Task: estimate the rev-vdW-DF2//r2SCAN+rVV10 result for a neutral S atom on Si's site in clean Si(001)-2x1 with its in-plane lattice constant changed by −1.5% (2.29 nm² cell) (remark: r2SCAN+rVV10 missed its lab check; includes a rearrangement of the surface; its electronic state is in doubt; may include the trapping of the dopant's carrier).
Answer: segregation energy from the ninth atomic layer to the fourth atomic layer (under a dimer row) (negative if favourable) -1.37 eV